Simulation summary

When a C atom occupying a P lattice site in tetragonal Al₄AsP₂Sb [P-42m] (sublattice concentration 1/8) is calculated with DFT-PBE, the ΔE_sub is 2.33 eV.

We ran vdW-DF on Ni substituting for Cr in CrF3 [R-3c] (1 in 8) (remark: doubtful: it includes the strain energy of another functional's geometry) and found that its ΔE_sub is 3.92 eV.